First-principles data

| Formula | Symmetry | Case | Functional | Remark | Result |
|---|---|---|---|---|---|
| SnBiSbS₄ | - | sheet, parallel-stacked bilayer, S on top of Sb | GGA-PBE | doubtful | VBM depth below vacuum 5.74 eV |
| NiCu | P-3m1 | - | GGA-PBE | - | net spin moment 0.22 Bohr magnetons per atom |
| Re₆GaIr | P4/mmm | superlattice period 1 + 1 | GGA-PBEsol | - | formation energy per atom 0.11 eV atom⁻¹ |
| CsCl-type LiAg | Pm-3m | - | GGA-PBE | - | formation energy per atom -0.23 eV atom⁻¹ |
| In2GaP2Sb | P3m1 | - | PET-OMat-S (machine-learned potential) | - | bulk modulus 49 GPa |
| AlBN₂ | P3m1 | - | GGA-PBEsol | - | average volume per atom 8.2 A^3/atom |
| Mo4SeTe7 | Pm | - | rev-vdW-DF2 | doubtful | m_h* (harmonic average over directions) 2.038 m_e |
| MgZnSi₂O₆ | Cm | superlattice period 1 + 1 | GGA-PBE | - | average volume per atom 9.8 A^3/atom |
| Ca₂AsH | P4/mmm | - | GGA-PBEsol | - | a 4.709 Å; unit-cell parameter c 3.842 Å; volumetric mass density 3.042 g/cm3; mean nearest-neighbor separation 2.525 Å; mean bond length at the Ca site for 2-fold coordination 2.354 Å |
| ZnHfO₃ | R-3c | - | GGA-PBEsol | - | average volume per atom 11.7 A^3/atom |
| Cd₂Hg₂S₃Se | Amm2 | superlattice period 1 + 1 | GGA-PBE | - | average volume per atom 27.5 A^3/atom |
| NbWS₄ | P-6m2 | - | GFN1-xTB (tight binding) | - | average volume per atom 16.8 A^3/atom |
| W2CrMoN4 | P-3m1 | 1 + 1 superlattice | MACE-MPA-0 (machine-learned potential) | - | G_VRH 185.9 GPa; modulus of elasticity (Hill average) 484.3 GPa; maximum zone-centre phonon frequency ω_max of the modelled cell 622.4 cm⁻¹; Voigt-Reuss-Hill Poisson ratio ν_VRH 0.303; v_L (polycrystal) 7.320 km s⁻¹; aggregate shear-wave velocity V_S 3.895 km s⁻¹ |
| Ta₂SiS₂ | - | sheet, two monolayers in the same orientation, sulfur above sulfur | PBE+D3(BJ) | - | WF 5.10 eV |
| YGaN2 | P3m1 | - | RPBE | - | calculated energy gap 1.09 eV |
| Mg₂CdZnSe₂S₂ | Cm | superlattice period 4 + 4 | GLLB-SC | - | m_h* (harmonic average over directions) 0.672 m_e |